{"formula": "tetragonal Fe4Mn(001) surface", "sg": "I4/mmm, no. 139", "case": "21.0 Å film", "xc": "PET-OMat-S (machine-learned potential)", "surface energy per unit area [J m-2]": 2.61}
{"formula": "rhombohedral Au6SiSr", "sg": "R-3m, no. 166", "xc": "DFT-r2SCAN", "volume per atom [Å3/atom]": 21.6}
{"formula": "chalcopyrite As2GeZn", "sg": "I-42d, no. 122", "case": "point defect Nb(Ge), 1 in 10", "xc": "r²SCAN0", "computed width of the largest electronic gap close to E_F [eV]": 2.015, "computed gap between the highest occupied and lowest unoccupied levels [eV]": 2.015, "net μ_spin per cell [μ_B]": 1, "maximum spin magnetic moment on a single atom [μ_B]": 0.717, "measured": "undoped As2GeZn (chalcopyrite, I-42d): band gap = 1.16 eV"}
{"formula": "cubic perovskite BaNbO3", "sg": "Pm-3m", "case": "Al substituting for Nb, 1 in 7", "xc": "DFT-HSE06", "substitution energy E_sub [eV]": -0.99}
{"formula": "orthorhombic Bi3NbO7", "sg": "C222_1, no. 20", "case": "point defect V(Nb)⁰, 44-atom cell, from the pure elements", "xc": "DFT-PBEsol", "ΔE_f [eV]": 12.66}
{"formula": "Ag2ZnAsSe3S", "sg": "P1", "xc": "PET-MAD-S 1.6 (machine-learned potential)", "E_form [eV atom⁻¹]": -0.25}
{"formula": "SSb2Te2", "case": "point defect Bi(Te) (site 1 of 4) in a sheet, 1 in 8", "xc": "LAK", "remark": "doubtful", "vacuum work function [eV]": 5.03}
{"formula": "tetragonal Ba4Bi2O(100) surface", "sg": "I4mm, no. 107", "case": "10.4 Å film", "xc": "DFT-HSE06", "valence band maximum below the vacuum level [eV]": 2.44}
{"formula": "Zr4RuRh3", "sg": "Amm2", "xc": "r²SCAN+rVV10", "E_form [eV atom⁻¹]": -0.82}
{"formula": "B4PAsSb2", "sg": "R3m", "case": "Si substituting for As, 1 in 4", "xc": "DFT-r2SCAN", "lattice parameter a [Å]": 3.499, "lattice parameter c [Å]": 34.57, "avg. dopant–NN distance (4 neighbors) [Å]": 2.066, "volumetric strain based on volume per atom [%]": -0.566}
{"formula": "Ga8As7Sb", "sg": "Pm", "case": "neutral As-on-Ga antisite (site 4 of 8), 32-atom cell, from the pure elements", "xc": "DFT-HSE06", "remark": "doubtful: it includes the strain energy of another functional's geometry", "ΔE_f [eV]": 2.37}
{"formula": "orthorhombic Mo5Nb6Pt(001) surface", "sg": "Immm, no. 71", "case": "20.3 Å film", "xc": "DFT-r2SCAN", "vacuum work function [eV]": 4.61}
{"formula": "CrCo3S4", "sg": "P-43m", "xc": "DFT-PBEsol", "density of electronic states g(E) within roughly 0.4 eV on either side of the Fermi level [states/eV per atom]": 0.945}
{"formula": "trigonal Co2NiTe6", "sg": "P-31m, no. 162", "xc": "DFT-r2SCAN", "remark": "doubtful: it includes the strain energy of another functional's geometry", "E_form [eV atom⁻¹]": -0.19}
{"formula": "rhombohedral As5In8P3", "sg": "R3m, no. 160", "case": "point defect O(i)⁰, 48-atom cell, from the pure elements", "xc": "mBEEF", "remark": "doubtful: it includes the strain energy of another functional's geometry", "ΔE_f [eV]": -1.78}
{"formula": "tetragonal Ag2InZn", "sg": "I4/mmm, no. 139", "xc": "r²SCAN+SOC", "density of electronic states g(E) within roughly 0.2 eV on either side of the Fermi level [states/eV per atom]": 0.267, "mean Fermi speed [10⁵ m/s]": 11.51}
{"formula": "monoclinic GeMo2Si3Ta4Zr2", "sg": "C2, no. 5", "xc": "PET-OMAD-S (machine-learned potential)", "E_form [eV atom⁻¹]": -0.54}
{"formula": "MgCdSe2", "sg": "Pmc21", "case": "Zn substituting for Cd, 1 in 8", "xc": "TM", "remark": "doubtful: it includes the strain energy of another functional's geometry", "substitution energy E_sub [eV]": -0.09}
{"formula": "triclinic Al3As3InSb", "sg": "P1, no. 1", "xc": "DFT-PBEsol", "computed E_g [eV]": 0.77}
{"formula": "Hf2SSe3", "case": "point defect V(Se)⁰ (site 2 of 3) in a sheet, 36-atom cell", "xc": "HSE12", "remark": "doubtful: the k-mesh, or the interpolation on it, may be too coarse", "computed width of the largest electronic gap close to E_F [eV]": 1.607}
{"formula": "rhombohedral AlGa2La4", "sg": "R-3m, no. 166", "case": "point defect Cu(Ga), 1 in 8", "xc": "BLYP", "density of electronic states g(E) within roughly 0.4 eV on either side of the Fermi level [states/eV per atom]": 0.983}
{"formula": "monoclinic Sc6SeTe2", "sg": "C2/m, no. 12", "xc": "DFT-r2SCAN", "E_form [eV atom⁻¹]": -1.02}
{"formula": "Ti4MoAl3", "sg": "Cm", "case": "neutral Ti vacancy (next to 2 Al, 2 Mo and 8 Ti), 32-atom cell, from the pure elements", "xc": "vdW-DF2", "remark": "doubtful: it includes the strain energy of another functional's geometry", "ΔE_f [eV]": 1.82}
{"formula": "orthorhombic Ba3O8Sr", "sg": "Immm, no. 71", "xc": "DFT-HSE06", "mean Sr–neighbor distance (10 nearest neighbors) [Å]": 2.684}